Compound  Space group  System  measured  Method  Remark  Result
Pb2FeTeO6  Fm-3m, No. 225  -  -  PBEsol  doubtful  density of electronic states g(E) within roughly 0.2 eV on either side of the Fermi level 0.216 states/eV per atom; spin polarization near the Fermi level -87.30 %
TiBiSc2O6  R32, No. 155  at 4 GPa  -  PBE  doubtful  density of electronic states g(E) within roughly 0.2 eV on either side of the Fermi level 0.280 states/eV per atom; spin polarization near the Fermi level 31.01 %
ordered ZnS0.5Se0.5  R-3m, No. 166  -  -  RPBE  -  density of electronic states g(E) within roughly 0.2 eV on either side of the Fermi level 0.195 states/eV per atom; mean carrier speed at the Fermi energy 3.744 10⁵ m/s
Zr4C3N  R-3m, No. 166  -0.75% biaxial strain in the (0001) plane  -  revTPSS  -  density of electronic states g(E) within roughly 0.2 eV on either side of the Fermi level 0.172 states/eV per atom
TiTaCo6  P4/mmm, No. 123  +3.38% shear strain between [110] and [001]  -  PBEsol  -  density of electronic states g(E) within roughly 0.2 eV on either side of the Fermi level 1.080 states/eV per atom
Ti5Se4  I4/m, No. 87  +1.5% biaxial strain in the (001) plane, other dimensions held  -  PBE  -  density of electronic states g(E) within roughly 0.2 eV on either side of the Fermi level 0.801 states/eV per atom; strain energy per atom 5.114 meV/atom; direction-averaged in-plane stress σ_ip (positive for tension) 2.772 GPa
Ti5TaC4  P3m1, No. 156  -  -  PBE  -  density of electronic states g(E) within roughly 0.2 eV on either side of the Fermi level 0.525 states/eV per atom; spin polarization near the Fermi level 17.38 %; largest atomic spin magnetic moment 0.199 Bohr magnetons
MnHI  P63/mmc, No. 194  -  -  BLYP  doubtful  density of electronic states g(E) within roughly 0.2 eV on either side of the Fermi level 0.447 states/eV per atom; spin polarization near the Fermi level -45.92 %
L12 Pd3Fe  Pm-3m  -  ordered moment 2.73 μB (AuCu3 type, for Fe, literature value, atomic order possibly incomplete)  LAK  -  density of electronic states g(E) within roughly 0.2 eV on either side of the Fermi level 0.517 states/eV per atom; mean carrier speed at the Fermi energy 4.227 10⁵ m/s; spin polarization near the Fermi level -52.71 %; largest atomic spin magnetic moment 3.588 Bohr magnetons
Ti3Co3GeSi2  P-62m, No. 189  at 12 GPa  -  WC  -  density of electronic states g(E) within roughly 0.2 eV on either side of the Fermi level 0.693 states/eV per atom
NbSnS4  P-6m2, No. 187  -  -  r²SCAN+D3(BJ)  -  density of electronic states g(E) within roughly 0.2 eV on either side of the Fermi level 0.604 states/eV per atom
Hf2Zr2TiN5  R-3m, No. 166  +1% biaxial strain in the (0001) plane  -  PBE  -  density of electronic states g(E) within roughly 0.2 eV on either side of the Fermi level 0.376 states/eV per atom; strain energy per atom 3.371 meV/atom; direction-averaged in-plane stress σ_ip (positive for tension) 4.423 GPa
TiVGe2Si2  F222, No. 22  -0.8% uniaxial strain along [100]  -  LDA  -  density of electronic states g(E) within roughly 0.2 eV on either side of the Fermi level 0.367 states/eV per atom
Ta3CrSe8  -  2D sheet  -  r2SCAN  -  density of electronic states g(E) within roughly 0.2 eV on either side of the Fermi level 0.311 states/eV per atom; spin polarization near the Fermi level -35.55 %
RuSi2  Fm-3m, No. 225  -  -  rSCAN  -  density of electronic states g(E) within roughly 0.2 eV on either side of the Fermi level 0.701 states/eV per atom; mean carrier speed at the Fermi energy 6.057 10⁵ m/s
PtCu3  P2/m, No. 10  -  -  optB88-vdW  -  density of electronic states g(E) within roughly 0.2 eV on either side of the Fermi level 0.377 states/eV per atom; mean carrier speed at the Fermi energy 6.570 10⁵ m/s